First-principles data

compound & symmetry & case & functional & result \\
\hline
MnRh$_2$Ga & Fm$\bar{3}$m & two-up, two-down spin sequence & PBEsol & mean distance to the nearest neighbour 2.585 Å \\
Nb$_2$Sn$_3$S$_{10}$ & C2/m & +1.5% [010]/[100] shear strain & r2SCAN+D3(BJ) & mean distance to the nearest neighbour 2.441 Å; shortest distance from Nb to its first shell of neighbours 2.308 Å; longest distance from Nb to its first shell of neighbours 2.669 Å \\